DFT results

- Hf4ZnPN2 in P-6m2: r2SCAN meta-GGA hafnium 5d density of states at the Fermi energy per eV per hafnium atom 0.35, zinc 3d density of states at the Fermi energy per eV per zinc atom 0.014, phosphorus 3p density of states at the Fermi energy per eV per phosphorus atom 0.053, nitrogen 2p density of states at the Fermi energy per eV per nitrogen atom 0.043
- SrGa2 in P6/mmm, #191: r2SCAN meta-GGA strontium 4d density of states at the Fermi energy per eV per strontium atom 0.38, gallium 4s density of states at the Fermi energy per eV per gallium atom 0.007, gallium 4p density of states at the Fermi energy per eV per gallium atom 0.36